{"compound": "Li₂MnCl₄", "space_group": "I4̄", "method": "PBEsol", "net magnetic moment μ [μB/atom]": 0.71}
{"compound": "FeCo2Ga", "space_group": "P4/mmm", "method": "PBEsol+SOC", "net magnetic moment μ [μB/atom]": 1.21, "experimental value": "FeCo2Ga (Fm-3m): saturation moment per atom = 1.29 μB (at 4.2 or 5 K)"}
{"compound": "SrCoPdO₆", "space_group": "P3̄1m", "system": "+1% uniaxial deformation along [0001]", "method": "PBEsol", "remark": "doubtful: a missing or small moment may come from starting with too little spin, or none", "net magnetic moment μ [μB/atom]": 0.22}
{"compound": "paramontroseite VO2", "space_group": "Pnma", "system": "+2% uniaxial strain along [001]", "method": "HSE06", "net magnetic moment μ [μB/atom]": 0.33}
{"compound": "Fe₇Co₅PtNi", "space_group": "P4mm", "method": "PBEsol", "net magnetic moment μ [μB/atom]": 2.04}
{"compound": "CrOCl", "system": "free-standing 2D crystal, uniaxial ΔL/L0 = -1% along the in-plane direction orthogonal to a shortest lattice vector", "method": "LAK", "net magnetic moment μ [μB/atom]": 1.00}
{"compound": "NbFe₆Ir", "space_group": "P4/mmm", "method": "r2SCAN", "net magnetic moment μ [μB/atom]": 1.91}
{"compound": "PbCuPt2O6", "space_group": "Cmmm", "method": "HSE06", "net magnetic moment μ [μB/atom]": 0.10}